First-principles data

- zinc monoxide, arsenic replacing oxygen (As_{O}), charge state 0, 1 unpaired electron, defect density 1e20 cm⁻³, isotropic average: PBEsol (partly with r2SCAN force constants) + T-matrix and Boltzmann transport (remark: the same calculation in r2SCAN missed its lab check; leaves out scattering by the defect's spin or reorientation; sensitive to a small gap between the defect's levels) LTC at 300 K with the defect modelled solely by its mass difference ΔM 40.8 W m-1 K-1, lattice thermal conductivity at 300 K with defect scattering from force-constant changes only 24.9 W m-1 K-1
- α-aluminum(III) oxide, interstitial arsenic (As_{i}), charge state +3, free-carrier scattering neglected, defect concentration 1 × 10²⁰ cm⁻³, directionally averaged: HSE06 (partly with r2SCAN force constants) + T-matrix and Boltzmann transport (remark: the same calculation in r2SCAN missed its lab check on dopants that give free carriers; the defect's scattering is probably a little low) κ_lat at 300 K with defect-induced IFC changes alone (defect mass set to zero) 26.9 W m-1 K-1